Relaxed structures from a DFT study of Te on Ge's site at the perfect screw dislocation in Ge (Fd-3m)

They can include metastable forms and reference structures, such as a clean host or a free molecule. Learned potentials proposed many of the starting structures, and made any amorphous part.

The defect in the dipole's cell (Ge575Te), relaxed in r2SCAN:
576
Lattice="21.2816 -19.7002 2.0054 20.7081 19.7002 -2.014 0 0 16.0607" pbc="T T T"
Ge 30.174 10.248 -0.996
Ge 27.841 9.475 -0.765
Ge 13.87 6.904 -0.655
Ge 13.878 9.362 -0.711
Ge 25.52 6.199 -0.565
Ge 16.196 10.202 -0.57
Ge 23.179 10.285 -0.561
Ge 25.492 13.589 -0.598
Ge 18.556 6.137 -0.487
Ge 20.871 6.981 -0.478
Ge 20.862 9.441 -0.514
Ge 16.2 12.663 -0.529
Ge 23.172 12.746 -0.503
Ge 18.514 13.507 -0.454
Ge 18.586 3.679 -0.35
Ge 18.498 15.965 -0.309
Ge 20.799 16.825 -0.296
Ge 40.813 0.402 0.022
Ge 20.726 19.28 -0.04
Ge 5.844 0.475 0.088
Ge 30.035 0.528 0.258
Ge 14.111 -2.938 0.364
Ge 27.822 -2.788 0.374
Ge 5.719 2.925 0.373
Ge 36.07 3.618 0.415
Ge 33.753 2.751 0.545
Ge 8.05 3.678 0.625
Ge 11.825 -6.297 0.747
Ge 11.835 -3.877 0.665
Ge 8.047 6.158 0.726
Ge 30.429 -6.974 0.868
Ge 31.352 6.962 0.889
Ge 10.363 9.428 1.002
Ge 31.36 9.425 0.959
Ge 9.474 -6.99 1.089
Ge 10.362 6.96 1.088
Ge 29.001 6.266 1.222
Ge 32.764 -6.229 1.252
Ge 32.841 -3.757 1.29
Ge 28.99 3.843 1.299
Ge 12.702 10.19 1.253
Ge 26.679 10.287 1.293
Ge 7.067 -2.774 1.444
Ge 12.752 2.801 1.401
Ge 15.054 6.106 1.4
Ge 24.352 9.472 1.429
Ge 26.677 12.756 1.356
Ge 15.072 3.644 1.546
Ge 22.043 6.167 1.537
Ge 17.374 6.941 1.495
Ge 24.357 7.013 1.456
Ge 17.369 9.4 1.454
Ge 19.685 10.242 1.495
Ge 19.678 12.701 1.547
Ge 15.036 13.476 1.475
Ge 21.99 13.546 1.531
Ge 4.755 -3.642 1.574
Ge 26.698 2.933 1.571
Ge 35.14 -2.942 1.676
Ge 10.752 -0.567 1.67
Ge 19.759 2.856 1.692
Ge 22.065 3.707 1.667
Ge 21.96 16.004 1.682
Ge 34.984 -0.494 1.911
Ge 26.611 0.477 1.875
Ge 17.534 -0.454 2.024
Ge 24.36 -0.398 1.959
Ge 2.299 0.443 1.997
Ge 12.969 0.372 1.958
Ge 19.835 0.402 1.965
Ge 37.306 0.372 2.018
Ge 6.977 -0.338 2.119
Ge 20.041 -16.843 2.285
Ge 22.346 -15.987 2.301
Ge 22.203 -3.699 2.267
Ge 29.193 -3.578 2.319
Ge 17.584 -2.912 2.26
Ge 24.502 -2.85 2.279
Ge 22.319 -13.53 2.431
Ge 19.945 -7.004 2.425
Ge 22.256 -6.157 2.426
Ge 15.279 -3.757 2.374
Ge 37.257 2.823 2.373
Ge 4.551 3.75 2.386
Ge 17.655 -12.77 2.479
Ge 24.631 -12.687 2.504
Ge 17.644 -10.308 2.526
Ge 24.625 -10.228 2.526
Ge 19.961 -9.464 2.475
Ge 15.296 -6.214 2.517
Ge 15.334 -13.613 2.577
Ge 26.938 -6.918 2.583
Ge 10.624 -2.893 2.611
Ge 12.984 -9.501 2.739
Ge 26.937 -9.375 2.664
Ge 12.986 -7.05 2.741
Ge 32.548 3.624 2.683
Ge 29.247 -6.053 2.764
Ge 9.201 3.012 2.758
Ge 32.545 6.098 2.817
Ge 30.067 0.542 2.913
Ge 9.105 0.601 3.046
Ge 30.176 10.262 3.023
Ge 8.3 -6.131 3.168
Ge 30.2 2.963 3.218
Ge 11.55 6.119 3.167
Ge 34.001 -7.054 3.265
Ge 8.316 -3.656 3.288
Ge 11.552 3.648 3.311
Ge 27.847 7.013 3.291
Ge 13.874 9.395 3.311
Ge 27.847 9.474 3.279
Ge 13.876 6.93 3.367
Ge 16.199 10.21 3.449
Ge 25.487 13.577 3.405
Ge 18.548 6.129 3.526
Ge 25.523 6.202 3.461
Ge 20.864 6.975 3.534
Ge 20.858 9.435 3.499
Ge 23.175 10.278 3.454
Ge 16.199 12.668 3.496
Ge 23.169 12.737 3.509
Te 31.657 -3.004 3.622
Ge 3.552 -2.836 3.643
Ge 16.262 2.818 3.612
Ge 25.539 3.746 3.579
Ge 18.512 13.516 3.567
Ge 36.345 -3.768 3.652
Ge 38.637 -2.908 3.731
Ge 23.235 2.891 3.694
Ge 18.574 3.669 3.661
Ge 18.502 15.976 3.725
Ge 20.799 16.83 3.732
Ge 27.925 -0.374 3.811
Ge 3.385 -0.391 3.994
Ge 20.999 -0.422 4.002
Ge 38.55 -0.45 3.966
Ge 16.303 0.371 3.978
Ge 23.284 0.435 3.964
Ge 40.85 0.408 4.007
Ge 20.706 19.284 4.006
Ge 13.984 -0.489 4.093
Ge 34.006 0.378 4.059
Ge 5.641 0.464 4.069
Ge 21.052 -2.879 4.249
Ge 23.529 -16.803 4.28
Ge 18.865 -16.029 4.329
Ge 18.75 -3.733 4.285
Ge 25.74 -3.649 4.333
Ge 28.062 -2.819 4.341
Ge 21.15 -12.722 4.449
Ge 18.782 -6.191 4.427
Ge 14.106 -2.939 4.379
Ge 5.716 2.927 4.388
Ge 36.081 3.651 4.45
Ge 18.834 -13.568 4.465
Ge 25.814 -13.492 4.513
Ge 21.139 -10.261 4.485
Ge 23.457 -9.418 4.519
Ge 16.47 -7.032 4.512
Ge 23.444 -6.957 4.46
Ge 25.762 -6.11 4.545
Ge 31.754 -0.412 4.467
Ge 14.164 -12.794 4.634
Ge 16.476 -9.492 4.55
Ge 11.775 -3.69 4.641
Ge 33.761 2.81 4.604
Ge 28.135 -12.666 4.685
Ge 14.162 -10.337 4.696
Ge 28.139 -10.204 4.688
Ge 11.779 -6.169 4.748
Ge 7.994 3.869 4.678
Ge 30.456 -6.924 4.849
Ge 8.004 6.29 4.753
Ge 30.469 -9.4 4.942
Ge 31.358 6.945 4.892
Ge 10.369 9.447 5.011
Ge 31.356 9.412 4.967
Ge 9.466 -6.971 5.115
Ge 10.357 6.983 5.092
Ge 29.045 6.138 5.246
Ge 32.845 -6.298 5.264
Ge 29.049 3.655 5.346
Ge 12.706 10.2 5.3
Ge 26.661 10.311 5.305
Ge 7.075 -2.815 5.425
Ge 12.761 2.762 5.446
Ge 15.052 6.09 5.414
Ge 24.345 9.471 5.446
Ge 26.659 12.768 5.375
Ge 22.034 6.17 5.55
Ge 17.372 6.934 5.511
Ge 24.348 7.012 5.473
Ge 17.37 9.396 5.47
Ge 19.688 10.241 5.51
Ge 15.037 13.48 5.505
Ge 21.998 13.551 5.545
Ge 33.147 -3.908 5.621
Ge 4.759 -3.662 5.575
Ge 26.712 2.913 5.585
Ge 15.078 3.623 5.565
Ge 19.683 12.702 5.562
Ge 35.33 -2.903 5.725
Ge 9.071 0.556 5.687
Ge 19.751 2.858 5.703
Ge 22.058 3.711 5.676
Ge 21.974 16.011 5.699
Ge 26.833 0.465 5.855
Ge 17.529 -0.458 5.987
Ge 6.858 -0.386 5.981
Ge 24.512 -0.393 5.972
Ge 35.226 -0.446 5.987
Ge 19.812 0.402 5.95
Ge 37.48 0.397 6.044
Ge 12.848 0.327 6.122
Ge 2.297 0.441 6.066
Ge 20.055 -16.838 6.295
Ge 22.361 -15.989 6.311
Ge 22.246 -3.686 6.283
Ge 17.575 -2.913 6.265
Ge 24.567 -2.843 6.302
Ge 22.333 -13.529 6.444
Ge 19.956 -6.993 6.444
Ge 22.272 -6.146 6.444
Ge 15.273 -3.762 6.392
Ge 37.298 2.837 6.384
Ge 4.547 3.746 6.399
Ge 17.663 -12.753 6.498
Ge 24.648 -12.684 6.518
Ge 17.652 -10.293 6.543
Ge 24.638 -10.224 6.542
Ge 19.969 -9.452 6.493
Ge 15.295 -6.22 6.524
Ge 29.313 -3.651 6.539
Ge 15.345 -13.59 6.606
Ge 26.954 -6.936 6.597
Ge 9.202 2.882 6.623
Ge 12.977 -9.5 6.722
Ge 26.965 -9.404 6.674
Ge 12.976 -7.04 6.704
Ge 32.514 3.639 6.734
Ge 29.282 -6.113 6.801
Ge 10.619 -3.021 6.773
Ge 32.528 6.114 6.842
Ge 30.172 10.247 7.032
Ge 10.721 -0.612 7.057
Ge 31.764 -0.623 7.081
Ge 8.278 -6.128 7.193
Ge 11.529 6.116 7.171
Ge 33.996 -7.045 7.334
Ge 8.273 -3.658 7.335
Ge 31.645 -3.043 7.317
Ge 11.511 3.642 7.293
Ge 27.836 7.022 7.251
Ge 13.882 9.357 7.323
Ge 27.839 9.474 7.26
Ge 30.202 2.871 7.386
Ge 13.871 6.9 7.377
Ge 25.492 13.589 7.433
Ge 18.555 6.137 7.543
Ge 25.523 6.19 7.464
Ge 20.862 9.442 7.517
Ge 16.199 10.201 7.466
Ge 23.178 10.287 7.47
Ge 16.201 12.66 7.514
Ge 23.172 12.748 7.529
Ge 16.278 2.826 7.636
Ge 25.536 3.732 7.59
Ge 20.869 6.982 7.551
Ge 18.515 13.506 7.584
Ge 36.393 -3.768 7.723
Ge 3.576 -2.839 7.652
Ge 23.227 2.889 7.697
Ge 18.583 3.68 7.678
Ge 38.667 -2.903 7.791
Ge 18.524 15.963 7.76
Ge 20.816 16.825 7.757
Ge 33.891 0.342 7.944
Ge 23.275 0.431 7.924
Ge 3.526 -0.39 8.017
Ge 20.973 -0.422 7.986
Ge 27.851 -0.389 7.989
Ge 38.557 -0.449 8.041
Ge 16.44 0.38 7.983
Ge 20.731 19.281 7.997
Ge 14.183 -0.474 8.07
Ge 40.833 0.414 8.056
Ge 5.843 0.475 8.118
Ge 21.054 -2.877 8.25
Ge 23.522 -16.801 8.307
Ge 18.891 -16.009 8.341
Ge 18.747 -3.727 8.29
Ge 18.776 -6.186 8.439
Ge 25.763 -3.657 8.371
Ge 14.1 -2.938 8.39
Ge 30.057 0.556 8.354
Ge 5.718 2.924 8.402
Ge 18.85 -13.555 8.477
Ge 25.814 -13.495 8.539
Ge 21.162 -12.713 8.46
Ge 21.148 -10.256 8.497
Ge 23.464 -9.414 8.534
Ge 16.461 -7.031 8.528
Ge 23.451 -6.955 8.475
Ge 28.097 -2.822 8.474
Ge 36.085 3.633 8.45
Ge 16.472 -9.49 8.566
Ge 25.772 -6.117 8.562
Ge 33.768 2.775 8.586
Ge 14.152 -12.775 8.654
Ge 14.146 -10.307 8.709
Ge 28.129 -10.202 8.739
Ge 11.827 -3.878 8.691
Ge 8.05 3.676 8.653
Ge 28.127 -12.657 8.753
Ge 11.822 -6.298 8.776
Ge 8.047 6.155 8.755
Ge 30.464 -6.962 8.887
Ge 31.35 6.968 8.919
Ge 30.467 -9.43 8.97
Ge 10.36 9.425 9.034
Ge 31.358 9.429 8.988
Ge 9.471 -6.991 9.118
Ge 10.362 6.957 9.116
Ge 28.997 6.276 9.249
Ge 32.783 -6.177 9.282
Ge 28.985 3.856 9.327
Ge 12.699 10.191 9.28
Ge 26.68 10.286 9.321
Ge 32.803 -3.702 9.442
Ge 12.753 2.799 9.428
Ge 15.055 6.102 9.431
Ge 26.678 12.755 9.385
Ge 7.066 -2.774 9.476
Ge 17.374 6.939 9.527
Ge 24.357 7.013 9.481
Ge 17.37 9.397 9.488
Ge 24.353 9.471 9.456
Ge 19.686 10.241 9.528
Ge 15.017 13.48 9.506
Ge 4.755 -3.642 9.607
Ge 26.703 2.918 9.601
Ge 15.071 3.642 9.577
Ge 22.042 6.167 9.564
Ge 19.678 12.698 9.582
Ge 21.99 13.546 9.565
Ge 35.133 -2.94 9.681
Ge 10.752 -0.568 9.699
Ge 19.756 2.858 9.719
Ge 22.062 3.708 9.69
Ge 21.971 16.002 9.727
Ge 26.624 0.454 9.903
Ge 17.529 -0.453 10.049
Ge 35.015 -0.491 9.963
Ge 24.364 -0.396 9.991
Ge 2.302 0.442 10.031
Ge 12.968 0.371 9.988
Ge 19.829 0.404 9.987
Ge 6.976 -0.339 10.149
Ge 37.325 0.379 10.051
Ge 20.053 -16.832 10.318
Ge 22.357 -15.978 10.333
Ge 22.226 -3.698 10.289
Ge 17.57 -2.911 10.277
Ge 24.534 -2.844 10.308
Ge 15.269 -3.757 10.396
Ge 37.266 2.828 10.406
Ge 4.55 3.744 10.418
Ge 22.327 -13.52 10.462
Ge 17.662 -12.761 10.51
Ge 24.64 -12.679 10.534
Ge 19.966 -9.459 10.504
Ge 19.95 -7 10.453
Ge 15.293 -6.214 10.545
Ge 22.263 -6.155 10.454
Ge 15.342 -13.601 10.609
Ge 17.648 -10.301 10.556
Ge 24.635 -10.219 10.561
Ge 26.952 -6.914 10.624
Ge 10.623 -2.893 10.641
Ge 26.952 -9.373 10.699
Ge 29.306 -3.642 10.661
Ge 32.545 3.642 10.715
Ge 12.983 -9.499 10.768
Ge 12.984 -7.049 10.77
Ge 29.291 -6.115 10.827
Ge 9.201 3.009 10.787
Ge 32.545 6.11 10.847
Ge 30.082 0.595 10.985
Ge 9.105 0.6 11.076
Ge 30.176 10.263 11.054
Ge 8.301 -6.132 11.198
Ge 11.55 6.115 11.196
Ge 33.984 -7.055 11.292
Ge 8.317 -3.656 11.318
Ge 30.191 3.005 11.253
Ge 11.553 3.644 11.339
Ge 27.843 7.018 11.319
Ge 13.869 9.392 11.337
Ge 27.846 9.478 11.308
Ge 13.875 6.927 11.396
Ge 25.49 13.575 11.435
Ge 31.604 -2.911 11.45
Ge 25.52 6.205 11.484
Ge 20.861 9.432 11.529
Ge 16.194 10.21 11.478
Ge 23.178 10.276 11.483
Ge 16.185 12.669 11.522
Ge 23.173 12.735 11.539
Ge 16.263 2.817 11.642
Ge 25.53 3.751 11.597
Ge 18.549 6.128 11.556
Ge 20.865 6.973 11.563
Ge 18.5 13.514 11.597
Ge 36.283 -3.764 11.688
Ge 3.561 -2.837 11.682
Ge 23.226 2.896 11.718
Ge 18.575 3.669 11.691
Ge 38.594 -2.914 11.77
Ge 18.475 15.973 11.754
Ge 20.782 16.826 11.764
Ge 27.935 -0.339 11.865
Ge 38.547 -0.456 12.002
Ge 3.386 -0.392 12.028
Ge 20.985 -0.42 12.022
Ge 16.303 0.37 12.007
Ge 23.266 0.443 11.983
Ge 40.846 0.402 12.042
Ge 20.701 19.28 12.04
Ge 13.984 -0.491 12.122
Ge 33.962 0.364 12.081
Ge 5.642 0.461 12.102
Ge 21.023 -2.877 12.247
Ge 23.529 -16.805 12.313
Ge 18.73 -3.735 12.295
Ge 18.87 -16.025 12.36
Ge 25.706 -3.642 12.387
Ge 14.106 -2.94 12.407
Ge 31.742 -0.58 12.354
Ge 5.716 2.925 12.421
Ge 18.837 -13.565 12.496
Ge 25.809 -13.499 12.546
Ge 21.152 -12.72 12.48
Ge 21.138 -10.26 12.515
Ge 16.466 -7.032 12.54
Ge 23.442 -6.956 12.49
Ge 18.778 -6.192 12.452
Ge 28.018 -2.775 12.492
Ge 36.068 3.642 12.476
Ge 16.475 -9.491 12.579
Ge 23.456 -9.417 12.552
Ge 25.76 -6.107 12.581
Ge 33.749 2.795 12.624
Ge 14.166 -12.789 12.664
Ge 28.13 -12.683 12.717
Ge 14.162 -10.334 12.725
Ge 28.126 -10.226 12.726
Ge 11.776 -3.69 12.67
Ge 7.995 3.862 12.71
Ge 11.78 -6.169 12.778
Ge 8.001 6.282 12.786
Ge 30.454 -6.981 12.914
Ge 31.356 6.948 12.924
Ge 30.454 -9.443 12.987
Ge 31.356 9.415 12.999
Ge 9.467 -6.97 13.146
Ge 10.357 6.969 13.124
Ge 10.361 9.429 13.051
Ge 32.81 -6.301 13.282
Ge 29.039 6.151 13.278
Ge 12.694 10.196 13.322
Ge 26.663 10.311 13.338
Ge 32.797 -3.883 13.426
Ge 29.033 3.674 13.378
Ge 15.052 6.09 13.444
Ge 26.662 12.767 13.406
Ge 7.083 -2.816 13.457
Ge 12.763 2.761 13.476
Ge 17.373 6.934 13.541
Ge 24.348 7.013 13.5
Ge 17.369 9.396 13.497
Ge 24.347 9.471 13.475
Ge 19.688 10.239 13.537
Ge 15.016 13.477 13.529
Ge 4.77 -3.664 13.609
Ge 26.692 2.938 13.608
Ge 15.08 3.622 13.595
Ge 22.035 6.171 13.58
Ge 19.682 12.7 13.587
Ge 21.998 13.549 13.573
Ge 35.089 -2.948 13.696
Ge 9.074 0.555 13.718
Ge 19.75 2.858 13.732
Ge 22.055 3.713 13.706
Ge 21.973 16.009 13.722
Ge 26.79 0.498 13.877
Ge 17.527 -0.458 14.016
Ge 35.18 -0.484 13.996
Ge 6.862 -0.386 14.013
Ge 24.476 -0.384 13.993
Ge 19.808 0.403 13.979
Ge 2.293 0.436 14.098
Ge 37.44 0.371 14.066
Ge 12.852 0.326 14.152
Ge 20.051 -16.844 14.327
Ge 22.356 -15.994 14.343
Ge 22.168 -3.696 14.283
Ge 17.575 -2.913 14.29
Ge 24.451 -2.836 14.294
Ge 15.274 -3.763 14.42
Ge 37.277 2.816 14.409
Ge 4.543 3.741 14.43
Ge 22.327 -13.535 14.476
Ge 17.656 -12.759 14.529
Ge 24.641 -12.691 14.55
Ge 19.96 -9.458 14.522
Ge 19.944 -7 14.471
Ge 22.254 -6.153 14.468
Ge 15.339 -13.598 14.635
Ge 17.645 -10.3 14.572
Ge 24.626 -10.233 14.575
Ge 26.935 -6.951 14.632
Ge 15.296 -6.221 14.554
Ge 29.18 -3.646 14.639
Ge 26.951 -9.417 14.708
Ge 12.976 -7.039 14.735
Ge 9.204 2.88 14.657
Ge 12.977 -9.499 14.753
Ge 29.254 -6.119 14.835
Ge 10.627 -3.021 14.806
Ge 32.502 3.627 14.756
Ge 32.523 6.105 14.87
Ge 31.715 -0.628 14.996
Ge 10.725 -0.612 15.09
Ge 8.28 -6.128 15.225
Ge 11.53 6.114 15.205
Ge 33.98 -7.049 15.343
Ge 31.517 -3.027 15.332
Ge 11.515 3.639 15.324
Ge 27.837 7.023 15.289
Ge 8.281 -3.658 15.369
Ge 30.185 2.864 15.405
Ge 25.528 3.745 15.623
Ge 36.274 -3.766 15.69
Ge 3.576 -2.84 15.678
Ge 16.281 2.825 15.668
Ge 23.222 2.894 15.729
Ge 38.582 -2.912 15.791
Ge 33.839 0.313 15.942
Ge 3.528 -0.391 16.047
Ge 20.965 -0.422 16.017
Ge 27.789 -0.36 15.992
Ge 16.444 0.378 16.016
Ge 23.263 0.438 15.959
Ge 14.187 -0.474 16.103
Ge 38.53 -0.459 16.064
Ge 23.518 -16.806 16.338
Ge 18.736 -3.729 16.322
Ge 25.582 -3.684 16.335
Ge 21.036 -2.877 16.281
Ge 18.873 -16.026 16.37
Ge 18.838 -13.569 16.507
Ge 21.15 -12.726 16.49
Ge 21.132 -10.27 16.527
Ge 23.425 -6.972 16.502
Ge 18.772 -6.189 16.47
Ge 25.808 -13.501 16.571
Ge 16.469 -9.494 16.597
Ge 23.445 -9.428 16.564
Ge 16.459 -7.034 16.559
Ge 25.735 -6.132 16.584
Ge 14.147 -12.781 16.683
Ge 14.143 -10.312 16.74
Ge 28.121 -12.664 16.784
Ge 28.118 -10.212 16.772
Ge 30.456 -9.439 17.003
